- CsBaIrH₆ (F4̄3m): WC (remark: doubtful: it includes the strain energy of another functional's geometry) formation energy -0.51 eV per atom
- CsHgBrICl (P21/m): r2SCAN+D4 (remark: doubtful: it includes the strain energy of another functional's geometry) formation energy -1.29 eV per atom
- Rb₂MgCl₂Br₂ (I4/mmm): SCAN (remark: doubtful: it includes the strain energy of another functional's geometry) formation energy -2.15 eV per atom
- Ir₂Rh (P3̄m1): PET-OMAD-S (machine-learned potential) formation energy -0.01 eV per atom
- SnGe2Se2Te (Cmc21): GGA-PBEsol formation energy -0.20 eV per atom
- CuHg2GaTe3S (Cm): TM (remark: doubtful: it includes the strain energy of another functional's geometry) formation energy -0.15 eV per atom
- Mo₂SeTe₃ (C2/m), 2D sheet, 1 layer: rMS-RPBEl (remark: doubtful: it includes the strain energy of another functional's geometry) formation energy -0.38 eV per atom
- MgCd₃Zn₂Se₆ (Cm): MACE-MPA-0 (machine-learned potential) formation energy -0.75 eV per atom